DFT results

Q: What does r²SCAN give for Cs2K2GaI5 (space group C2, monoclinic)?
A: The hole mass (harmonic mean over directions) is 1.823 m_e, the highest zone-centre vibration of the computed cell is 105.9 cm⁻¹ and the energy of mixing from K4GaI5 and Cs4GaI5 in the I4 structure is 14.42 meV/atom.